First-principles data

## CSbTi2 (R-3m, No. 166), neutral O_i, 28-atom cell, from the pure elements
HSE06 results
remark: doubtful: it includes the strain energy of another functional's geometry
defect formation enthalpy ΔH_f: -2.2 eV

## MgAu5Al (P4/mmm), neutral Au vacancy (11-fold site), 28-atom cell, from the pure elements
rev-vdW-DF2 results
remark: doubtful: it includes the strain energy of another functional's geometry
defect formation enthalpy ΔH_f: 0.9 eV

## Fe10Si2Zr (C2/m, No. 12), neutral N_i, 26-atom cell, from the pure elements
r2SCAN+rVV10 results
remark: doubtful: it includes the strain energy of another functional's geometry
defect formation enthalpy ΔH_f: 0.3 eV

## IrPdGe2 (Pmn21), (100) surface, 7.3 Å film
PBEsol results
near-Fermi-level density of states (DOS, window half-width ≈ 0.2 eV): 0.542 states/eV per atom